{"formula": "BaNaSF", "sg": "P4/nmm", "xc": "HSE", "computed band gap [eV]": 4.36}